r2SCAN on HSE06 geometries gives Zn incorporated on the Si sublattice (ZnSi) in 3C-SiC (space group F-43m) (3C polytype, charge 0, spin 1, about C3v symmetry, nucleus: C with 3 Si at 1.85 to 1.87 Å and 1 Zn at 2.09 Å, with the most spin, mean of 3 alike) (remark: in a test radical the isotropic part was over 25% off the all-electron value) an isotropic HFCC for ¹³C of 29.6 MHz and a b(¹³C) (where A∥ = a + 2b) of 16.9 MHz.

PBEsol on HSE06 geometries predicts that the N-Al pair (NC–AlC) in diamond (C) (charge -1, spin 1/2, about Cs symmetry, nucleus: C with 4 C at 1.52 to 1.56 Å, 4.17 Å from the atom with the most spin, mean of 2 alike) has an isotropic HFCC for ¹³C of 14.6 MHz, a b(¹³C) (where A∥ = a + 2b) of 0.91 MHz and a net unpaired spin inside the atomic Voronoi polyhedron of 0.011 electrons.